Computed values

According to transition-state theory on rev-vdW-DF2//r2SCAN+rVV10 (no better than guessing on published processes), the initial uptake of TaCl5 after the inhibitor aniline (100 Pa; a full layer wherever it stays) on bare Cu(111) against SiOCH (modelled by methylated amorphous SiO2 with 2.8 Si-CH3 and 1.4 OH per nm²) (precursor at 10 Pa) (remark: this method missed its lab check on sticking probabilities; first steps on ideal surfaces, not a film's selectivity; one patch of a glass that a learned potential made; the limits are for a further step that takes 1 s or no time; the slab may have a lower form; this approach missed its lab check on selectivity; uptake on SiOCH is rough) has a lower limit of the common logarithm of the Cu(111)-to-SiOCH uptake-rate ratio at 250 °C of -2.8, a lower limit of the common logarithm of the Cu(111)-to-SiOCH uptake-rate ratio at 400 °C of -4.8, a lower limit of the common logarithm of the Cu(111)-to-SiOCH uptake-rate ratio at 550 °C of -6.1, an upper limit of log10(R_Cu(111)/R_SiOCH) for uptake at 250 °C of 2.3, an upper limit of log10(R_Cu(111)/R_SiOCH) for uptake at 400 °C of 2.7 and an upper limit of log10(R_Cu(111)/R_SiOCH) for uptake at 550 °C of 2.8.